DD-PBE0 predicts that absorbed moisture (a single H2O, molecular or as two -OH groups) in amorphous indium-gallium-zinc oxide with a metal atom ratio of 1:1:4 (at a site beside a void where it rests at charge 0 as two hydroxyls, with O bonded to Zn at 2.06 Å, Zn at 2.14 Å, In at 2.20 Å, and O bonded to Zn at 2.06 Å, In at 2.20 Å, Fermi level at the conduction band minimum, against water vapour) (remark: a learned potential made the glass; not checked against measurements, and a related check on crystals missed; without dispersion; one site in one model) has a formation energy in charge state 0 of -1.17 eV.

RPBE//rev-vdW-DF2 predicts that CF2C(O)CC(CF3)O adsorbed on Ir(211) (remark: the same calculation in rev-vdW-DF2 missed its lab check) has a ΔEf [H2O(g)/CH4(g)/HF(g)/H2(g) reference] of 10.86 eV.

r2SCAN meta-GGA predicts that oxygen vacancy (V_O) in the vicinity of the SiO2/Si(111) interface (2.5 Å into the amorphous SiO2 from interface 2, at a site bonded to 2 Si, Fermi level at the VBM of Si, against O2 molecules) (remark: one site in one model; not checked against measurements) has a defect formation energy in charge state +2 of 7.42 eV and a defect formation energy in charge state 0 of 5.16 eV.

RPBE//rev-vdW-DF2 predicts that RuCl2(CO) on the Ru/Si-terminated CsCl-type RuSi(110) surface (remark: the same calculation in rev-vdW-DF2 missed its lab check) has a formation energy E_f with respect to solid ruthenium and gaseous CH4, H2O, HCl and H2 of 1.14 eV.

HISS gives interstitial H near the interface of Hf0.5Zr0.5O2/SiO2 on Si(001) (6.5 Å into the Si from interface 1, the upper (001) face of Si against SiO2, bonded to 2 Si at charge +1, bonded to 1 Si at charge -1, Fermi level at the VBM of Si, against H2 molecules) (remark: one site in one model; not checked against measurements) a defect formation energy in charge state 0 of 1.83 eV and a defect formation energy in charge state -1 of 2.80 eV.

r²SCAN+rVV10//rev-vdW-DF2 predicts that CHCHCC* on Al/Rh-terminated RhAl(110) (remark: the same calculation in rev-vdW-DF2 missed its lab check) has a formation energy relative to CH4(g) and H2(g) of 6.41 eV.

HISS gives H_i point defect near the interface of a-HfO2 on a-SiO2 (4.0 Å into the amorphous SiO2 from interface 2, bonded to 1 O at charge +1, bonded to 1 Si at charge -1, Fermi level at the VBM of amorphous HfO2, against H2 molecules) (remark: one site in one model; includes a wider rearrangement of the stack; its depth differs with its charge; not checked against measurements) a defect formation energy in charge state -1 of 6.02 eV.

HISS predicts that interstitial oxygen in low-density amorphous InGaZnO4 (5.24 g/cm³) (at a site where it rests at charge 0 as a peroxide ion, with O bonded to Zn at 1.96 Å, Zn at 2.10 Å, In at 2.23 Å, and O bonded to Zn at 2.01 Å, In at 2.32 Å, Fermi level at the conduction band minimum, against ½O2) (remark: a learned potential made the glass; not checked against measurements, and a related check on crystals missed; a single hole may be bound too weakly; one site in one model) has a formation energy in charge state -1 of -0.24 eV.

r2SCAN meta-GGA gives F on O's site in amorphous In-Ga oxide (In:Ga = 3:1) (at an O site originally bonded to Ga at 1.81 Å, Ga at 1.99 Å, In at 2.10 Å, Fermi level at the conduction band minimum, against ½F2 and ½O2) (remark: a learned potential made the glass; not checked against measurements; one site in one model) a formation energy in charge state +1 of -1.26 eV.

RPBE//rev-vdW-DF2 predicts that Al(C2H5)Cp adsorbed on Al-terminated Al3Ta(110) (remark: the same calculation in rev-vdW-DF2 missed its lab check) has a ΔEf (vs. Al(s), CH4(g), H2(g)) of 8.11 eV.

optB88-vdW//rev-vdW-DF2 predicts that CH3NC(CH3)NC adsorbed on Cu(111) (remark: the same calculation in rev-vdW-DF2 missed its lab check) has a formation energy w.r.t. CH4(g) + NH3(g) + H2(g) of 5.54 eV.

r2SCAN meta-GGA predicts that an interstitial O2 molecule in amorphous In2O3 (mean over sites beside voids, Fermi level at the conduction band minimum, against O2 gas) (remark: a learned potential made the glass; not checked against measurements, and a related check on crystals missed; without dispersion) has a formation energy in charge state 0 of 0.80 eV, a formation energy in charge state -1 of 0.58 eV and a formation energy in charge state -2 of 0.56 eV.

HSE06 hybrid DFT gives near-interface oxygen vacancy in a-HfO2/a-In3GaZn2O8 (6.4 Å into the amorphous In3GaZn2O8 from interface 1, at a site bonded to 1 Ga + 2 In + 1 Zn, Fermi level at the VBM of amorphous In3GaZn2O8, against O2 molecules) (remark: one site in one model; a lower structure may be missing; not checked against measurements) a defect formation energy in charge state +2 of -2.23 eV.

HSE06 (relaxed in HSE06) gives one N atom replacing one O atom in amorphous In-Ga-Zn oxide (In:Ga:Zn atomic ratio 4:1:1) (at an O site originally bonded to In at 2.05 Å, In at 2.18 Å, In at 2.26 Å, In at 2.46 Å, Fermi level at the conduction band minimum, against ½N2 and ½O2) (remark: a learned potential made the glass; not checked against measurements, and a related check on crystals missed; one site in one model) a formation energy in charge state +1 of 5.20 eV, a formation energy in charge state 0 of 4.66 eV and a formation energy in charge state -1 of 4.43 eV.

RPBE//rev-vdW-DF2 predicts that Ti(CH3)2 on the Si-terminated (111) surface of C54-phase TiSi2 (remark: the same calculation in rev-vdW-DF2 missed its lab check) has a ΔEf (vs. Ti(s), CH4(g), H2(g)) of 1.18 eV.

DD-PBE0 gives the N dopant at the O site of amorphous In-Zn-O with cation ratio In:Zn = 1:5 (at an O site originally bonded to Zn at 1.98 Å, Zn at 2.01 Å, In at 2.16 Å, In at 2.23 Å, Fermi level at the conduction band minimum, against ½N2 and ½O2) (remark: a learned potential made the glass; not checked against measurements, and a related check on crystals missed; one site in one model) a formation energy in charge state +1 of 5.75 eV and a formation energy in charge state -1 of 3.69 eV.

rev-vdW-DF2 predicts that SiF3 adsorbed on Si-precovered Mo(321) with 16.2 Si atoms per nm² (1.11 nm² cell) (remark: this method missed its lab check on clean surfaces) has a formation energy w.r.t. HF(g) + SiH4(g) + H2(g) of -4.22 eV and a change in adsorbate binding energy from the clean surface (positive = weakened, negative = strengthened) of 1.11 eV.

r2SCAN meta-GGA predicts that an H interstitial near the interface of fully strained Al0.25Ga0.75N on GaN(0001) (0.1 Å into the Al0.25Ga0.75N from interface 2, the N face, (000-1), of GaN against Al0.25Ga0.75N, bonded to 1 Ga + 1 N at charge +1, bonded to 1 Al + 2 Ga at charge -1, Fermi level at the VBM of GaN, against H2 molecules) (remark: one site in one model; its depth differs with its charge; not checked against measurements) has a defect formation energy in charge state +1 of -0.03 eV.

r²SCAN+rVV10//rev-vdW-DF2 predicts that Ni(CO)2 adsorbed on Al/Ni-terminated NiAl(110) precovered with 5.3 Al(CH3) per nm² (0.94 nm² cell) (remark: the same calculation in rev-vdW-DF2 missed its lab check on clean surfaces) has a formation energy w.r.t. Ni(s) + CH4(g) + H2O(g) + H2(g) of 2.99 eV and a change in adsorbate binding energy from the clean surface (positive = weakened, negative = strengthened) of -0.58 eV.

optB88-vdW//rev-vdW-DF2 gives CH3CH2CHC adsorbed on Si-terminated NbSi2(10-12) (remark: the same calculation in rev-vdW-DF2 missed its lab check) a formation energy relative to CH4(g) and H2(g) of 2.80 eV.

r2SCAN meta-GGA predicts that interstitial O in non-crystalline In-Ga oxide of metal ratio In:Ga = 2:1 (at a site where it rests at charge 0 as a peroxide ion, with O bonded to In at 2.14 Å, In at 2.15 Å, and O bonded to In at 2.27 Å, In at 2.28 Å, In at 2.63 Å, Fermi level at the conduction band minimum, against ½O2) (remark: a learned potential made the glass; not checked against measurements, and a related check on crystals missed; one site in one model; includes a lasting rearrangement of the glass) has a formation energy in charge state 0 of 0.42 eV.

HSE06 hybrid DFT gives the Cl dopant at the O site of amorphous In-Zn-O with cation ratio In:Zn = 5:1 (at an O site originally bonded to Zn at 1.93 Å, In at 2.10 Å, In at 2.14 Å, Fermi level at the conduction band minimum, against ½Cl2 and ½O2) (remark: a learned potential made the glass; not checked against measurements; one site in one model; includes a lasting rearrangement of the glass) a formation energy in charge state -1 of 3.34 eV.

DD-PBE0 predicts that the F dopant at the O site of amorphous In-Ga-O with cation ratio In:Ga = 1:5 (at an O site originally bonded to Ga at 1.85 Å, Ga at 1.86 Å, In at 2.18 Å, Fermi level at the conduction band minimum, against ½F2 and ½O2) (remark: a learned potential made the glass; not checked against measurements; one site in one model) has a formation energy in charge state +1 of 0.20 eV and a formation energy in charge state -1 of 0.00 eV.

r²SCAN+rVV10//rev-vdW-DF2 gives Ti(CH3CH(CH3)OH)(NH) adsorbed on N/Ti-terminated TiN(100) (remark: the same calculation in rev-vdW-DF2 missed its lab check) a formation energy E_f with respect to solid titanium and gaseous CH4, H2O, NH3 and H2 of 1.39 eV.